Simulation summary

r2SCAN meta-GGA run on CMoNTi (P-3m1, trigonal), neutral missing titanium atom (VTi) (next to 6 C), pure-element reservoirs, 32-atom supercell finished: formation energy E_f = 4.6 eV
PET-OMAD-S (machine-learned potential) run on Nb3Ti4 (P21/m, monoclinic), neutral antisite titanium on the niobium sublattice (TiNb) (site 1 of 3), supercell of 28 atoms, under niobium-rich conditions finished: formation energy E_f = 0.0 eV
r2SCAN meta-GGA run on V8W5 (R-3m), neutral W vacancy (6-fold site), 52-atom cell, V-rich finished: formation energy E_f = 2.2 eV
SevenNet-0+D3(BJ) (machine-learned potential) run on Ba2Br2CN2 (C2/m, monoclinic), neutral missing barium atom (VBa), pure-element reservoirs, 28-atom supercell finished: formation energy E_f = 6.7 eV